At the a collision-limit estimate on CCSD(T)//PBE0-D3(BJ) level, the gas-phase reaction Ru(allyl)2(CO)2 → Ru(allyl)(CO)2 + allyl (remark: not checked against measurements; the program warned about an electronic state) shows an upper-bound log10 k(p→∞) at 200 °C, with k in s⁻¹ of -8.5, an upper-bound log10 k(p→∞) at 300 °C, with k in s⁻¹ of -3.5 and an upper-bound log10 k(p→∞) at 400 °C, with k in s⁻¹ of 0.1.
According to a collision-limit estimate on CCSD(T)//PBE0-D3(BJ), the gas-phase reaction Ba(acnac)2 → Ba(acnac) + acnac (acnac: 4-methylamino-3-penten-2-onato) (remark: not checked against measurements) has an upper-bound log10 k(p→∞) at 200 °C, with k in s⁻¹ of -26.0, an upper-bound log10 k(p→∞) at 300 °C, with k in s⁻¹ of -17.9 and an upper-bound log10 k(p→∞) at 400 °C, with k in s⁻¹ of -12.2.
At the a collision-limit estimate on PBE0-D3(BJ) level, the gas-phase reaction AsMe2F → AsMe2 + F (remark: not checked against measurements) shows an upper-bound log10 k(p→∞) at 200 °C, with k in s⁻¹ of -31.6, an upper-bound log10 k(p→∞) at 300 °C, with k in s⁻¹ of -23.2 and an upper-bound log10 k(p→∞) at 400 °C, with k in s⁻¹ of -17.2.
At the a collision-limit estimate on CCSD(T)//PBE0-D3(BJ) level, the gas-phase reaction SiMe3(NHtBu) → SiMe3 + NHtBu (remark: not checked against measurements) shows an upper-bound log10 k(p→∞) at 200 °C, with k in s⁻¹ of -27.1, an upper-bound log10 k(p→∞) at 300 °C, with k in s⁻¹ of -18.9 and an upper-bound log10 k(p→∞) at 400 °C, with k in s⁻¹ of -13.1.
At the a collision-limit estimate on r2SCAN-D4//PBE0-D3(BJ) level, the gas-phase reaction ZrI2 → ZrI + I (remark: not checked against measurements; a ground state's spin is unsure; spin-orbit coupling is treated only roughly) shows an upper-bound log10 k(p→∞) at 200 °C, with k in s⁻¹ of -24.8, an upper-bound log10 k(p→∞) at 300 °C, with k in s⁻¹ of -17.8 and an upper-bound log10 k(p→∞) at 400 °C, with k in s⁻¹ of -12.8.
According to a collision-limit estimate on r2SCAN-D4//PBE0-D3(BJ), the gas-phase reaction RhCp(CO)(CNMe) → RhCp(CO) + CNMe (CNMe: methyl isocyanide) (remark: not checked against measurements; the program warned about an electronic state; a ground state's spin is unsure) has an upper-bound log10 k(p→∞) at 200 °C, with k in s⁻¹ of -10.0, an upper-bound log10 k(p→∞) at 300 °C, with k in s⁻¹ of -5.2 and an upper-bound log10 k(p→∞) at 400 °C, with k in s⁻¹ of -1.8.
At the a collision-limit estimate on CCSD(T)//PBE0-D3(BJ) level, the gas-phase reaction Pt(CO)3(py) → Pt(CO)2(py) + CO (py: pyridine) (remark: not checked against measurements; at the collision or kT/h limit) shows an upper-bound log10 k(p→∞) at 300 °C, with k in s⁻¹ of 13.1 and an upper-bound log10 k(p→∞) at 400 °C, with k in s⁻¹ of 13.1.
According to a collision-limit estimate on ωB97M(2)//PBE0-D3(BJ), the gas-phase reaction SnMe3(CH2SiMe3) → SnMe3 + CH2SiMe3 (remark: not checked against measurements) has an upper-bound log10 k(p→∞) at 200 °C, with k in s⁻¹ of -13.3, an upper-bound log10 k(p→∞) at 300 °C, with k in s⁻¹ of -7.4 and an upper-bound log10 k(p→∞) at 400 °C, with k in s⁻¹ of -3.3.